{"compound": "CrIr", "space_group": "P4/mmm", "method": "HISS", "density of states N(E) averaged over approximately EF ± 0.2 eV [states/eV per atom]": 0.450, "⟨vF⟩ [10⁵ m/s]": 7.385}
{"compound": "MgAl2O4", "space_group": "I41/amd", "system": "H substituting for O, 1 in 16", "method": "RS-DDH", "calculated max. energy gap near EF [eV]": 4.827, "calculated occupied-unoccupied gap [eV]": 2.888, "total spin magnetic moment of the cell [μ_B]": 1, "maximum atom-resolved spin moment [μ_B]": 0.133}
{"compound": "HfTa2Se6", "space_group": "C2/m", "system": "2D sheet, 1 monolayer", "method": "optB88-vdW", "vacuum work function [eV]": 5.08}
{"compound": "(001) La3In2Ga2 surface", "space_group": "C2/m", "system": "7.8 Å slab", "method": "HISS", "vacuum work function [eV]": 3.29}
{"compound": "Mn3Ga2Al2", "system": "film, in (100) orientation,, thickness ≈ 8 Å, indices referred to the ordered cell, Sn substituted for the outermost Al", "method": "LDA+SOC", "vacuum work function [eV]": 4.72}
{"compound": "Mo2SSeTe2", "space_group": "P1", "system": "P substituting for Se, 1 in 6", "method": "r2SCAN+rVV10", "remark": "doubtful", "total spin magnetic moment of the cell [μ_B]": 0.500, "maximum atom-resolved spin moment [μ_B]": 0.054}
{"compound": "Fe5Co6Ga", "space_group": "Immm", "system": "(001) surface, 11.9 Å film", "method": "DFT (PBEsol)", "density of states N(E) averaged over approximately EF ± 0.2 eV [states/eV per atom]": 0.672, "degree of spin polarisation around EF [%]": -42.72, "maximum atom-resolved spin moment [μ_B]": 2.894}
{"compound": "Y4AsSe3", "space_group": "I4/mmm", "system": "S dopant on a Se site (S_Se) (site 1 of 2), 1/12 substitution", "method": "DFT (PBEsol)", "density of states N(E) averaged over approximately EF ± 0.4 eV [states/eV per atom]": 0.409}
{"compound": "(110) Cu2STe surface", "space_group": "I-42d", "system": "7.7 Å slab", "method": "r2SCAN+D4", "remark": "doubtful: it includes the strain energy of another functional's geometry", "γ_surf [J/m²]": 0.58}
{"compound": "HfP2O6ClF", "space_group": "P3m1", "method": "DFT (LDA)", "remark": "doubtful", "hole conductivity effective mass (directional harmonic mean) [m₀]": 2.515}
{"compound": "(100) LaFeIrSi2 surface", "space_group": "I-4m2", "system": "10.2 Å slab", "method": "PET-OMat-S (machine-learned potential)", "γ_surf [J/m²]": 1.73}
{"compound": "KBaBi", "space_group": "P63/mmc", "method": "DFT (r2SCAN)", "lattice constant a [angstrom]": 6.126, "unit-cell parameter c [angstrom]": 7.564, "theoretical density [g/cm3]": 5.207, "average nearest-neighbour interatomic distance [angstrom]": 3.618, "shortest interatomic contact [angstrom]": 3.537}